r2SCAN+rVV10 gives Cs₆K₃AlBi₄ [#194] a mean energy of the filled bismuth 6s states measured from the valence band edge of -9.47 eV, a Bi 6p PDOS per atom integrated over occupied states of 4.5 and a mean energy of the filled bismuth 6p states measured from the valence band edge of -0.73 eV.
r2SCAN+rVV10 gives RbK2PaI8 [P2/m] a mean energy of the filled protactinium 5f states measured from the valence band edge of -2.06 eV, an I 5p PDOS per atom integrated over occupied states of 5.3 and a mean energy of the filled iodine 5p states measured from the valence band edge of -2.00 eV.
r2SCAN+rVV10 gives Ag₃Bi₃TiSe₈ [#166] a mean energy of the filled titanium 3d states measured from the valence band edge of -2.85 eV, a Se 4p PDOS per atom integrated over occupied states of 4.7 and a mean energy of the filled selenium 4p states measured from the valence band edge of -3.12 eV.
r2SCAN+rVV10 gives Cs2PbIBrCl2 [I4mm] a mean energy of the filled iodine 5p states measured from the valence band edge of -1.10 eV, a Br 4p PDOS per atom integrated over occupied states of 5.6, a mean energy of the filled bromine 4p states measured from the valence band edge of -1.58 eV, a Cl 3p PDOS per atom integrated over occupied states of 5.6 and a mean energy of the filled chlorine 3p states measured from the valence band edge of -2.81 eV.